- Ti in place of one Ni atom 1.6 Å below the Ni/Si-terminated NiSi(010) surface, axes b < a < c: rev-vdW-DF2 (remark: this method missed its lab check on pure metals; a host atom moved far off its site) energy to replace one nickel atom with titanium, using solid titanium and ferromagnetic solid nickel as reservoirs 0.49 eV, seg. energy (ref. like site at depth 5.0 Å, negative favors this site) -0.86 eV
- substitutional Br at a site 4.5 Å below the Pd(111) surface: rev-vdW-DF2 (remark: this method missed its lab check on pure metals) formation energy of substitutional Br on the Pd site relative to HBr(g) − 1/2 H2(g) and Pd(s) 1.41 eV
- one germanium atom replacing a host atom in the outermost atomic plane of the stepped (321) face of molybdenum: rev-vdW-DF2 (remark: this method missed its lab check on pure metals) substitutional formation energy E_form (Ge supplied by solid germanium, Mo removed to solid molybdenum) -1.94 eV, seg. energy (ref. like site at depth 4.0 Å, negative favors this site) -2.07 eV
- Br in place of one Ni atom 4.0 Å below the ferromagnetic Ni(111) surface: RPBE on rescaled rev-vdW-DF2 geometries (remark: the same calculation in rev-vdW-DF2 missed its lab check on pure metals) formation energy of substitutional Br on the Ni site, with μ_Br from gas-phase HBr − ½ H2 and μ_Ni from ferromagnetic bulk Ni 3.26 eV